monoclinic zirconium cobalt silicide (Zr2CoSi2) in No. 12 (+1.6% uniaxial strain along [010], other dimensions held) was studied in DFT (LDA), where its DOS within ~0.2 eV of EF equals 0.731 states/eV per atom. rhombohedral magnesium aluminum oxide (Mg3Al2O6) in No. 160 (on the lattice of Mg3Ga2O6) was studied in hybrid DFT (HSE06), where its computed band gap equals 5.03 eV. Within PET-OMat-S (machine-learned potential), tetragonal La2Mn2O3S2 in No. 139 (on the lattice of La2Fe2O3S2) is found to have a lowest ω_opt(Γ) (< 0 if imaginary) of 17.76 1/cm. Mn4Fe2GeSi in P-4m2 (at 4 GPa) was studied in hybrid DFT (HSE06) (remark: doubtful: it relaxed to a cell whose proportions differ from the given one's by over 8%), where its computed band gap equals 0.00 eV.